Computed values

Compound & Case & Method & Remark & Core-level Hf 4f7/2 binding energy (from the vacuum level of the adsorbate-free surface, calibrated to one measured line) [eV] \\
\hline
pristine monoclinic HfO2(001) & surface Hf atom (bonded to 5 O, and to F of the adsorbate; 0.9 Å below the adsorbate-free surface's top heavy atom; one of 2 alike) beside reacted F2 (split into 2 × F (on Hf)), adsorbate coverage of 0.95 per nm² & HSE06 ΔSCF on r2SCAN+rVV10 geometries & its lab check passed, but had no case like this; the surface is metastable, as it has a lower form; its calibration, in a metal, may not carry over; other products may be lower; less sure for a transition metal in a compound & 22.50 \\
bare MgO(100) surface & Hf atom (bonded to 4 N, and to O of the surface) of intact adsorbed Hf(NEtMe)4, adsorbate coverage of 0.71 per nm² & PBEsol ΔSCF on r2SCAN+rVV10 geometries & its lab check passed, but had no case like this; its calibration, in a metal, may not carry over; less sure for a transition metal in a compound & 19.81 \\
bare bixbyite In2O3(111) & Hf atom (bonded to 4 N, and to O of the surface) of intact adsorbed Hf(NEtMe)4, coverage 0.56 per nm² & HSE06 ΔSCF on r2SCAN+rVV10 geometries & its lab check passed, but had no case like this; its calibration, in a metal, may not carry over; less sure for a transition metal in a compound & 20.87 \\
β-Ga2O3 (010) surface without adsorbates & Hf atom (bonded to 4 N, and to 2 O of the surface) of intact adsorbed Hf(NMe2)4, adsorbate coverage of 0.73 per nm² & r2SCAN ΔSCF on r2SCAN+rVV10 geometries & its lab check passed, but had no case like this; the surface is metastable, as it has a lower form; partly dissociated, with a bond stretched by over 18%; its calibration, in a metal, may not carry over; a bond of the surface opens; less sure for a transition metal in a compound & 22.31 \\